r2SCAN run on Hf2CoN [Cmcm, no. 63], under uniaxial strain of -0.8% in the [010] direction finished: computed band-gap energy = 0.0 eV
SG4 run on Sr3Ca3GeO8 [C2/m], +1.5% biaxial strain in the (001) plane finished: computed band-gap energy = 2.0 eV
r²SCANh run on SiC [P4_2/mnm, no. 136], under biaxial strain of +1.6% in the (001) plane, other dimensions fixed finished: computed band-gap energy = 3.0 eV [lab value: unstrained SiC (phase not stated): band gap 3.3 eV]
HSE06+D3 run on Cl [P2_1/c, no. 14], at a pressure of 1.5 GPa finished: computed band-gap energy = 4.2 eV
HISS run on Rb2SnCl2Br4 [C2/m, no. 12] finished: computed band-gap energy = 3.2 eV
HSE06 run on CsLiSe [P4/nmm] finished: computed band-gap energy = 3.4 eV
HISS run on tetragonal zircon BiVO4 [I4_1/amd, no. 141], +1.6% (001) biaxial strain finished: computed band-gap energy = 4.4 eV
SCAN run on WN [P-62m], on the lattice of TaN finished: computed band-gap energy = 0.0 eV
r2SCAN run on Ta2Cu [I4/mcm, no. 140] finished: computed band-gap energy = 0.0 eV
HSE06 run on Ga4BAs3Sb2 [Cm] finished: computed band-gap energy = 0.9 eV
r²SCAN+rVV10+SOC run on HgAs2 [Fmmm, no. 69] finished: computed band-gap energy = 0.0 eV
HSE06 run on γ-P3N5 [Imm2, no. 44], under uniaxial strain of -2% in the [100] direction finished: computed band-gap energy = 4.2 eV [lab value: P3N5 (amorphous): optical gap 5.1 eV (film, approximate value)]
TASK run on NaY2AgSe4 [P2/m], at 4 GPa finished: computed band-gap energy = 2.4 eV
HISS run on Al4CO4 [Cmc2_1, no. 36], -0.5% (001) biaxial strain finished: computed band-gap energy = 5.9 eV
TASK run on BaPbWO6 [P312, no. 149] finished: computed band-gap energy = 2.1 eV
r²SCAN+SOC run on MgRuO4 [P2/c, no. 13] finished: computed band-gap energy = 0.0 eV
HSE06 run on Mg2Pd2Sn [Immm], on the lattice of Mg2Pd2Ga finished: computed band-gap energy = 0.0 eV
rSCAN run on NbPt [P4/nmm, no. 129] finished: computed band-gap energy = 0.0 eV [lab value: NbPt (phase not stated): band gap 0 eV (a metal, no gap)]
vdW-DF2 run on InSb3SeTe5 [R3m, no. 160] finished: computed band-gap energy = 0.2 eV
HSE06 run on Zr3PtGa5 [P-62m, no. 189] finished: computed band-gap energy = 0.0 eV
PBEsol run on CsHSe [P21/m] finished: computed band-gap energy = 2.6 eV
LDA run on SrCu2SiS3Se [P1, no. 1] finished: computed band-gap energy = 1.4 eV
MGGAC run on SrAuSb [F-43m, no. 216] finished: computed band-gap energy = 0.0 eV
BEEF-vdW run on AgCaAsS4 [I-4] finished: computed band-gap energy = 1.6 eV
DD-r²SCANH run on ZnSnTeO6 [P312, no. 149] finished: computed band-gap energy = 4.4 eV
ωB97X run on SrSc2HfO6 [P-3m1, no. 164] finished: computed band-gap energy = 10.0 eV
PBEsol run on Cu2MnZrTe4 [Fmm2, no. 42] finished: computed band-gap energy = 0.6 eV
HSE06 run on Cd4SnS3Se2 [Imm2], on the lattice of Pb4SnS3Se2 (remark: doubtful) finished: computed band-gap energy = 0.7 eV
r²SCAN+rVV10 run on TiRh2Al3 [P4/mmm], +0.75% biaxial strain in the (001) plane finished: computed band-gap energy = 0.0 eV
LDA run on GeV2C2Sn [P3m1, no. 156], at the lattice parameters of GeSi2C2Sn finished: computed band-gap energy = 0.0 eV
SCAN+rVV10 run on Zr3Se4Te2 [P-3m1, no. 164] finished: computed band-gap energy = 0.0 eV
MS2 run on BaLuTe2 [R-3m, no. 166] finished: computed band-gap energy = 0.0 eV